[CuF3(H2O)]− in water, square planar, doublet
functional: ωB97M-V/SMD//B3LYP-D4 with no outer waters
IAO partial charge of Cu: 1.48 e
IAO charge per coordinated F (avg.): -0.85 e
total IAO partial charge of the H₂O ligand: 0.08 e
max q_IAO(H): 0.434 e
integrated spin density on Cu: 0.76

scission of surface-bound CHCHCHCH into surface-bound CHCHCH and CH on the N/Ti termination of TiN(100)
functional: rev-vdW-DF2
remark: this method missed its lab check
activation energy from the adsorbed reactant: 1.74 eV

orthorhombic disilicon dinitride oxide (space group Cmc2_1), N vacancy, total magnetization (μB): 1 for q = 0, 0 for q = -1
functional: r²SCAN
remark: the same atoms are lower as another defect; such values missed their lab check
E_rel (q = 0, from the q = -1 geometry): 1.19 eV
Huang–Rhys factor S for relaxation in charge state 0 from the geometry of charge state -1: 24
effective mode energy in charge state 0, one-dimensional 0/-1 configuration coordinate: 43 meV
E_rel (q = -1, from the q = 0 geometry): 1.27 eV
Huang–Rhys factor S for relaxation in charge state -1 from the geometry of charge state 0: 23
effective mode energy in charge state -1, one-dimensional 0/-1 configuration coordinate: 49 meV

gas-phase dissociative ionization e⁻ + Ge(OEt) → Ge + OEt⁺ (rearranged) + 2 e⁻
functional: ωB97M-V//ωB97X-D3(BJ)
remark: not checked against measurements; an atom's spin-orbit lowering may be too small
minimum energy thermochemically required for the reaction at 0 K: 9.89 eV

interstitial H near the interface of pseudomorphic Al0.25Ga0.75N on GaN(0001), 5.0 Å into the Al0.25Ga0.75N from interface 1, the Ga face, (0001), of GaN against Al0.25Ga0.75N, bonded to 1 Ga + 1 N at charge +1, bonded to 1 Al + 2 Ga at charge -1
functional: HSE
remark: one site in one model
net spin magnetic moment in charge state +1: 0.00 μ_B
d_min of the H atom (bond to N, q = +1): 1.005 angstrom
IAO-based partial atomic charge on H at total charge +1: 0.24 e

indium(III) phosphide (space group F-43m), ordered alloy formed by replacing 1 out of every 8 P atoms with S, cell formula In8P7S, SG F-43m, charge 0, shear plane (111), shear direction [11-2], other σij = 0
functional: GGA-PBEsol
true shear stress at a shear strain of 42%: 2.22 GPa

the gas-phase ligand exchange Si(CH3)3(N(CH3)2) + BH3 → SiH(CH3)2(N(CH3)2) + BH2CH3
functional: r²SCAN-D4//ωB97X-D3(BJ)
remark: not checked against measurements
ΔHr(T = 298 K): -11.8 kJ mol⁻¹

gaseous GaCl3(PMe3), name: trichloro(trimethylphosphine)gallium
functional: ωB97X-D3(BJ)
vibrational zero-point energy: 3.254 eV

amorphous 4:1:1 indium-gallium-zinc oxide, O atom (bonded to 3 In and 1 Zn; 3.47 Å from the defect) at an O vacancy (charge +2; the missing O was bonded to 3 In and 1 Zn; nearest metals In at 2.4 Å, In at 2.4 Å, In at 2.5 Å, Zn at 2.5 Å and Zn at 3.2 Å)
functional: LAK on r²SCAN geometries
remark: such values missed their lab check; a learned potential made the glass
¹⁷O quadrupole coupling constant (C_Q): -1.48 MHz

acetic acid adsorbed on α-quartz SiO2(0001) with 9.7 geminal silanols per nm², 0.70 intact molecules per nm²
functional: HSE06-D3//r²SCAN+rVV10
remark: the same calculation in r2SCAN+rVV10 missed its lab check
adsorption energy, negative when adsorption is favourable: -0.70 eV

polar o-phase (Pca21) ZrO2 (001) film with 6 layers of metal ions and vacuum on both sides, 1 by 2 cell, polar axis c, positive face gains 3 F⁻ and negative face has as many O swapped out for F per 53 Å² cell
functional: r²SCAN on r²SCAN+rVV10 geometries
remark: not checked against measurements; includes the effect of the field from its faces' net charge
surface excess energy per unit area, averaged over the top and bottom surfaces and referenced to the crystal and free HF and H2O at 0 K: 0.402 J/m^2
E_form referenced to monoclinic P21/c bulk and free molecular HF and H2O at 0 K: 161.6 meV per cation

gas-phase reaction SeF2 + H2O → SeF(OH) + HF
functional: CCSD(T)//PBE0-D3(BJ)
remark: not checked against measurements
298 K reaction enthalpy: -22.6 kJ mol⁻¹

sphalerite zinc(II) selenide, Si replacing Se
functional: G0W0 from r²SCAN + r²SCAN relaxation energies
remark: a charge may not be stable; an unsure finite-size correction; may be too deep; the host's gap may be too narrow; not converged with the cell's size; not checked against measurements
transition level ε(+4/+2) measured from the VBM: 0.32 eV

hydroxylated monoclinic HfO2(-111), with 2.3 terminal OH and 2.3 bridging OH per nm², C atom (in C13H17Hf; bonded to 3 H and C; one of 2 alike) of the adsorbed product of the step O-H* + Hf(MeCp)2Me(OMe) → O-Hf(MeCp)2Me* + MeOH, coverage 0.76 per nm²
functional: r²SCAN ΔSCF on r²SCAN+rVV10 geometries
remark: its lab check passed, but had no case like this; the product may have lower forms
C 1s core-level binding energy (CLBE, from the surface's pre-adsorption vacuum level, aligned to one measured peak): 289.79 eV

pristine NiSi(010) in the Pnma setting with b as the smallest lattice parameter, Cl atom (bonded to Si, and to Ni of the surface) of intact adsorbed SiMe3Cl, adsorbed at an areal density of 0.89/nm²
functional: r²SCAN on r²SCAN+rVV10 geometries
remark: the thin slab distorts; the surface is metastable, as it has a lower form; at best metastable, as a reacted form is lower
ground-state QTAIM charge of Cl: -0.76 e
Bader atomic charge q(Cl) in the core-hole final state, hole charge counted: -0.10 e
adsorbate's uptake of Bader electrons in response to core ionisation (overstates the charge transfer): 0.30

gaseous FeI3
functional: PBE0-D3(BJ)
μ: 0.00 D
HOMO level: -7.52 eV
computed ΔE_HOMO-LUMO: 2.97 eV
zero point energy: 5.6 kJ mol⁻¹
standard absolute molar entropy, 298 K: 391 J/(mol K)
ω of the strongest IR band (harmonic): 310 cm-1

amorphous InGaZnO4 (cooled at 3 K/ps), O atom (bonded to 1 In, 2 Ga and 1 Zn; 2.63 Å from the defect) at interstitial H (charge -1; as a hydroxyl; nearest metals Ga at 2.4 Å, Ga at 2.4 Å, In at 2.6 Å, In at 2.7 Å and In at 2.9 Å)
functional: r²SCAN
remark: such values missed their lab check; a learned potential made the glass; metals trap two of the electrons, and in HSE06 such forms are almost never as stable as charge +1
¹⁷O quadrupole coupling constant (C_Q): -1.18 MHz
asymmetry parameter η of the electric field gradient tensor: 0.61

hexagonal La2B3Br (space group P-6m2), after r2SCAN structural relaxation
functional: r²SCAN
areal ballistic conductance for transport normal to the (0001) plane: 0.167 ×10¹⁵ S/m²
areal ballistic conductance for transport normal to the (10-10) plane: 0.183 ×10¹⁵ S/m²
areal ballistic conductance for transport normal to the (11-20) plane: 0.181 ×10¹⁵ S/m²
areal ballistic conductance for transport normal to the (10-11) plane: 0.187 ×10¹⁵ S/m²

SiSiSi* dissociation to Si2* + Si* at the (110) surface of molybdenum
functional: harmonic transition-state theory on r²SCAN+rVV10//rev-vdW-DF2
remark: the same calculation in rev-vdW-DF2 missed its lab check on barriers; no saddle, as the path falls straight to the products
log10(kf/s⁻¹) at 200 °C: 6.0
log10(kf/s⁻¹) at 300 °C: 7.1
log10(kf/s⁻¹) at 400 °C: 7.9
log₁₀(k_−1/s⁻¹), reverse step, per site with θ = 1 for each reacting adsorbate, T = 300 °C: 5.5

4H-SiC (space group P63mc), interstitial Ru, 4H polytype, charge +2, atom: C with 4 Si at 1.90 to 2.00 Å and 1 Ru at 2.22 Å, 2.2 Å from the defect
functional: HSE06 ΔSCF on r²SCAN geometries
remark: such values missed their lab check
C 1s core-level shift relative to the same site in the perfect crystal: 1.57 eV
C 1s core-level shift with respect to the site-averaged pristine bulk value: 1.59 eV

Al-doped tetragonal (P42/nmc) ZrO2 with Al on 6.25% of cation sites and compensating vacancies on 1.56% of O sites, in-plane cell vectors of the polar phase's (111) plane scaled by -3% biaxial strain, own orientation of lowest energy, one special quasi-random Zr30Al2O63 cell
functional: r²SCAN
remark: the same calculation in r2SCAN+rVV10 missed its lab check; the tetragonal cell is distorted, and is tetragonal only on average; linear only in small fields
direction-averaged clamped-strain static permittivity: 34.7
clamped static out-of-plane κ for a fourfold axis about 55° to the film normal: 39.3
lowest principal static κ at fixed strain: 18.5
intermediate principal low-frequency dielectric constant at constant strain, ionic plus electronic: 36.3
largest principal static dielectric constant at fixed strain: 49.3

diamond cubic Si (space group Fd-3m), interstitial C
functional: r²SCAN
distance between C and its nearest neighbor Si in the +1 charge state: 1.77 angstrom
distance between C and its nearest neighbor Si in the -1 charge state: 1.77 angstrom

CuAl (space group C2/m), Co on Al's site, the 4i Al site whose nearest neighbor is Cu at 2.43 Å, cell with β = 125°
functional: GGA-PBEsol
remark: not checked against measurements
ΔEf relative to the most stable Co site (Cu-rich limit set by E_f = 0 for a native defect): 1.73 eV
ΔEf relative to the most stable Co site (Al-rich limit set by E_f = 0 for a native defect): 2.66 eV
defect formation energy relative to the lowest-energy Co site, with chemical potentials halfway between their extremes: 2.20 eV

CH3NHC/Ru(0001) adsorption system
functional: r²SCAN+rVV10//rev-vdW-DF2
remark: the same calculation in rev-vdW-DF2 missed its lab check
formation energy w.r.t. CH4(g) + NH3(g) + H2(g): 1.28 eV

gaseous GeCl(NH2)2, name: diamidochlorogermanium
functional: ωB97M-V//ωB97X-D3(BJ)
proportion of Ge 4p character in the vertically ionised molecular orbital: 31 %
proportion of N 2p character in the vertically ionised molecular orbital: 25 %
proportion of Ge 4s character in the vertically ionised molecular orbital: 22 %
proportion of Cl 3p character in the vertically ionised molecular orbital: 14 %
root-mean-square orbital radius r_rms of the electron removed by vertical ionization: 1.9 angstrom

Ta (space group Im-3m), Al on Ta's site
functional: r²SCAN
relaxation volume in a 216-site supercell: -2.2 Å^3
nearest defect atom–Ta distance: 2.88 angstrom
Q_Bader(Al), defect atom: -0.06 e

gaseous RuCpEt(CO)2⁻, doublet, anion of: dicarbonyl(cyclopentadienyl)(ethyl)ruthenium
functional: ωB97X-D3(BJ)
shortest Ru–C bond length (central atom to ligand): 1.804 angstrom
max. central atom-ligand distance d(Ru-C): 2.400 angstrom
smallest angle subtended at ruthenium by two bonded carbon atoms: 86 °
largest ∠C–Ru–C: 92 °
min ∠(C–Ru–Cp): 121 °
largest C–Ru–Cg angle (Cg = Cp ring centroid): 132 °

sublimation of In2I6, molecular solid, P21/c, 2 f.u. per primitive cell, assumed isostructural with the gallium analogue
functional: rev-vdW-DF2
remark: this method missed its lab check on differences between like compounds; the real compound may be bridged, and far less volatile
zero-point energy change on sublimation: -1.4 kJ mol⁻¹

trigonal Te (space group P3121), Cl on Te's site, with the pure elements as reservoirs
functional: rev-vdW-DF2 with HSE06 band edges
remark: an unsure finite-size correction; not checked against measurements
formation energy (EF = Eg/2): -0.40 eV
most stable charge state with the Fermi level at midgap: 1 e

solid Os(C7H10)(C6H6) (C7H10 has SMILES CC1=CCCC=C1), molecular crystal, space group P212121, 4 formula units per primitive cell, hypothetical packing copied from the Ru analogue
functional: rev-vdW-DF2
density ρ: 2.325 g/cc
shortest lattice parameter: 7.765 angstrom
second-shortest cell length: 10.925 angstrom
length of the longest crystallographic axis: 12.207 angstrom

Y on Se's site in free-standing monolayer 1T-PtSe2
functional: r²SCAN+rVV10 with spin–orbit coupling
remark: the same atoms are lower as another defect; such values missed their lab check
transition level ε(+1/0) measured from the VBM: 0.13 eV
transition level ε(+1/0) measured down from the CBM: 1.26 eV
charge-state transition energy E(+1/0) on the absolute vacuum scale: -5.62 eV
transition level ε(0/−1) measured from the VBM: 0.66 eV
transition level ε(0/−1) measured down from the CBM: 0.74 eV
charge-state transition energy E(0/-1) on the absolute vacuum scale: -5.09 eV

β-Si3N4 (space group P63/m), interstitial C, charge +1, spin 1/2, about C1 symmetry, nucleus: Si with 4 N at 1.71 to 1.89 Å, 2.74 Å from the atom with the most spin
functional: r²SCAN on HSE06 geometries
spin density integrated over the atom's Voronoi cell: 0.021 electrons